First-principles data

the reaction (CH3)3CNH2* → (CH3)3CNH* + H* on Mo(110) precovered with 1.7 PhEt per nm², 1.75 nm² cell, PhEt: ethylbenzene / harmonic transition-state theory on rev-vdW-DF2 (remark: this method missed its lab check on clean surfaces' barriers; the barrier may be too high, as the path starts above the reactants' lowest state; the layer rearranges into a higher form than its reference, and a lower one may exist; the search may have missed a lower arrangement of the layer; may be too fast, as any rise to the separated fragments isn't counted) / decadic logarithm of the forward rate coefficient in s⁻¹ at 200 °C 4.9 / decadic logarithm of the forward rate coefficient in s⁻¹ at 300 °C 6.3 / decadic logarithm of the forward rate coefficient in s⁻¹ at 400 °C 7.3
amorphous indium-zinc oxide (1:5 In:Zn), O atom (neighbours Zn at 1.97 Å (which has 4 O), In at 2.07 Å (5 O), Zn at 2.08 Å (5 O)), defect-free quenched configuration #6, spectral broadening 1 eV, measured ZnO peak used as the energy calibration standard / r2SCAN with half a core hole (remark: such values missed their lab check; a learned potential made the glass) / O K-edge absorption threshold (taken at a cross-section of 0.25 Mb) 530.92 eV / O K-edge XAS centroid (528–548 eV) 538.16 eV / 1st peak energy in O K-XANES (of 5 peaks) 533.5 eV / energy position of oxygen K-edge XANES peak 2 of 5 535.5 eV / O K-edge photoabsorption peak location (no. 3 of 5) 537.8 eV / 4th peak energy in O K-XANES (of 5 peaks) 539.3 eV
one chlorine atom introduced into the amorphous Ru72B28 structure, single cell, most stable site, neighbours Ru 2.24, 2.27, 2.30, 2.39, 2.68 Å, no ZPE / r2SCAN (remark: not checked against measurements; a most stable site has a host atom moved to another place, and a lower one may have been missed; a learned potential made the glass) / absorption energy per atom at the most stable site relative to Cl2 gas 1.72 eV
AlN, substitutional Tc on the Al site (TcAl), charge +1, spin 1/2, about Cs symmetry, nucleus: Al with 4 N at 1.86 to 1.95 Å, 2.93 Å from the atom with the most spin / r2SCAN on HSE06 geometries / ²⁷Al CQ 7.96 MHz / Voronoi atomic spin population ρ 0.011 electrons
amorphous mixed oxide of indium, gallium and zinc in the atomic proportions 2:1:2, Zn atom (bonded to 5 O; 3.25 Å from the defect) at an O vacancy holding two H (charge 0; as two H on metals; the missing O was bonded to 3 In and 1 Zn; nearest metals In at 2.0 Å, Zn at 2.1 Å, In at 2.2 Å, In at 2.3 Å and Zn at 3.6 Å) / r2SCAN (remark: not checked against measurements; a learned potential made the glass; with the core hole its sign may differ) / initial-state chemical shift of the Zn 1s binding energy from its mean in the defect-free film -0.13 eV / Zn 1s binding energy shift in the initial-state approximation, relative to the same atom without the defect -0.02 eV
aqueous cleavage of the Si-H bond of SiH(CH3)2-H (a cluster model of hydrogen-rich SiC or SiCO) by F⁻, associative pathway, 3 additional explicit waters, etchant concentration 1 mol/L / ωB97M-V/C-PCM//B3LYP-D4 (remark: this method missed its lab check; in ωB97M-V/SMD it lies below a neighboring minimum, so is no barrier from that side) / Gibbs free energy of TS2 (Si–H bond cleavage) relative to the separated reactants at 25 °C 97.2 kJ mol⁻¹
otherwise clean (110)-oriented GaSb surface, reaction C2H5* → H* + C2H4(g) (β-hydride elimination; the group's β H atom goes to a surface Sb atom that is three or more bonds from its site) at two bonded surface atoms (Ga-C2H5 and bare Sb), A = 1.58 nm² per surface cell / HSE06-D3(BJ)//r2SCAN+rVV10 (remark: not checked against measurements) / desorption energy of the gaseous product 0.40 eV
amorphous In-Ga-Zn oxide (In:Ga:Zn = 2:3:1), O atom (bonded to 3 In and 1 Ga; 3.83 Å from the defect) at interstitial H (charge -1; as H on metal; nearest metals In at 1.9 Å, In at 2.0 Å, Ga at 3.0 Å, Ga at 3.2 Å and In at 3.4 Å) / HSE06 on r2SCAN geometries (remark: such values missed their lab check; a learned potential made the glass; the structure isn't a minimum in HSE06; usually not the lowest form at this charge) / ¹⁷O quadrupole coupling constant (C_Q) 2.75 MHz